DFT results

Sr2TiNbO6 [P4/mmm], -0.8% uniaxial strain along [100]
functional: GGA-PBE
DOS within ~0.2 eV of EF: 0.202 states/eV per atom
total energy per atom referenced to zero strain: 0.857 meV per atom
stress along the uniaxial loading direction (positive for tension): -2.434 GPa

CdAu3 [Pm-3m]
functional: LDA
remark: doubtful
DOS within ~0.2 eV of EF: 0.307 states/eV per atom
mean magnitude of the group velocity on the Fermi surface: 10.93 10⁵ m/s

rhombohedral Pd₃Cu₃Sn₂ [R3̄m, No. 166], at 8 GPa
functional: LAK
DOS within ~0.2 eV of EF: 0.263 states/eV per atom

rhombohedral Bi₂RuAlO₆ [R3̄, No. 148]
functional: GGA-PBEsol
DOS within ~0.2 eV of EF: 0.440 states/eV per atom
spin polarization ratio near the Fermi energy: -86.27 %
largest single-site spin moment (m_max): 0.718 μ_B